Simulation summary

formula & case & functional & remark & segregation energy relative to an interstitial site in bulk Cu (negative = favorable segregation) [eV] \\
\hline
N at the fcc Cu Σ13 (431)[$\bar{1}$11] symmetric tilt boundary & most stable interstitial site, one solute atom per 0.98 nm² & r²SCAN & this method missed its lab check & -0.76 \\